Computed values

formula; symmetry; system; method; result; experimental value
FeTiO3F; Cc; transition: Néel; HSE06 fit to orders, Monte Carlo; Néel point from a fit to magnetic orders with the HSE06 hybrid functional 246 K; -
Cm2Zr2O7; Fd-3m; -; GGA-PBEsol; f-electron excitation energy to the unoccupied bands in the Hubbard-I approximation 5.6 eV; -
NiGaSbS4; P-42m; -; r²SCAN+rVV10; E_f -0.21 eV/atom; -
Ni4Pd4Cu; I4/mmm; -; r2SCAN meta-GGA; average volume per atom 12.7 Å³/atom; -
CaMnO3; Pnma; (121) surface; r2SCAN meta-GGA; valence band maximum below the vacuum level 6.36 eV; -
Ca5ZnO6; C2/m; -; r2SCAN meta-GGA; "density ρ 3.83 g/cm3; energy relative to the most stable decomposition products 58 meV/atom; cohesive energy (E_coh) 5.31 eV/atom"; -
Sc4MoN4; I4/mmm; -; r2SCAN meta-GGA; average volume per atom 12.2 Å³/atom; -
Ca2TiF6; Pmmn; -; r²SCAN+U; net spin moment 0.00 μB per atom; -
Mg2TaO4; Immm; -; r2SCAN meta-GGA; net spin moment 0.00 μB per atom; -
Mn2GeTaSe6; P312; -; r²SCAN+rVV10; average volume per atom 25.3 Å³/atom; -
Y4MnN5; C2/m; -; r2SCAN meta-GGA; "maximum local magnetic moment 2.86 μ_B; μ0M 0.00 T; E(lowest non-FM order) − E(FM) -122 meV per magnetic atom"; -
PdTiO2; Pm; -; r²SCAN+U+rVV10; "density ρ 6.46 g/cm3; energy relative to the most stable decomposition products 125 meV/atom; total DOS at the Fermi energy 0.35 per eV per atom"; -
Cu3TaSe3S; R3m; (11-20) surface; r2SCAN meta-GGA; surface energy σ 0.60 J m⁻²; -
Cs2Hg3Sn2; I213; -; r2SCAN meta-GGA; average volume per atom 42.9 Å³/atom; -
CdTeO2F2; I41md; -; r²SCANh; calculated Eg 4.74 eV; -
AgSe2; Pnnm; non-spin-polarized; r²SCAN+rVV10; average volume per atom 23.1 Å³/atom; -
Ru2VO4F2; C2/m; -; r²SCAN+U; average volume per atom 11.0 Å³/atom; -
HfSb; P213; (100) surface; GGA-PBEsol; work function φ 4.01 eV; -
Mo3N20; I41/amd; (101) surface; r2SCAN meta-GGA; work function φ 4.12 eV; -
Rb2Li6Ca3B24F8; P4/mmm; -; r²SCAN+rVV10; average volume per atom 10.4 Å³/atom; -
VSCl; C2/m; (201) surface; r²SCAN+rVV10; surface energy σ 0.29 J m⁻²; -
defect chalcopyrite ZnGa2Se4; I-4; -; r²SCAN+rVV10; net spin moment 0.00 μB per atom; -
CuZn3O3; P4/nmm; -; r2SCAN meta-GGA; net spin moment 0.00 μB per atom; -
Ba2MgAlN3; P-1; -; r2SCAN meta-GGA; "density ρ 5.06 g/cm3; cohesive energy (E_coh) 4.39 eV/atom"; -
Sc2Fe; P-1; -; r2SCAN meta-GGA; "density ρ 4.07 g/cm3; energy relative to the most stable decomposition products 108 meV/atom; cohesive energy (E_coh) 4.21 eV/atom; total DOS at the Fermi energy 0.64 per eV per atom"; -
La3Ni26; P-3m1; (01-11) surface; r2SCAN meta-GGA; surface energy σ 1.99 J m⁻²; -
HfP2Se7; Fdd2; -; r²SCAN+rVV10; calculated Eg^dir 1.98 eV; -
CaGe2O5; Pbam; -; r2SCAN meta-GGA; "density ρ 5.06 g/cm3; energy relative to the most stable decomposition products -17 meV/atom; cohesive energy (E_coh) 5.26 eV/atom"; CaGe2O5 (phase not stated): density = 4.86 g/cm³
BiPtAlSe4; I4/mcm; -; r²SCAN+rVV10; E_f -0.51 eV/atom; -
TiZnSn6; Fm-3m; -; r2SCAN meta-GGA; "density ρ 7.20 g/cm3; energy relative to the most stable decomposition products 313 meV/atom; cohesive energy (E_coh) 3.01 eV/atom; total DOS at the Fermi energy 0.48 per eV per atom"; -
NiCo3S4; R-3m; -; r²SCAN+rVV10; E_f -0.41 eV/atom; -
Y2Mo2O7; I41/a; transition: Curie; HSE06 fit to orders; "mean-field Curie temperature from HSE06 energy mapping 120 K; Curie-Weiss temperature from HSE06 energy mapping 120 K; magnon band width W_mag (HSE06 fit to spin configurations) 51 meV; HSE06 spin wave stiffness coefficient from exchange constants fitted to spin configurations 41 meV Å²"; Y2Mo2O7 (pyrochlore, Fd-3m): Curie-Weiss temperature = -200 K (polycrystal, approximate, fit 300 to 1000 K, magnetic susceptibility)